{"compound": "Ti3Nb2Mo2", "space_group": "C2/m", "method": "HSE06", "ΔHf [eV atom⁻¹]": -0.03}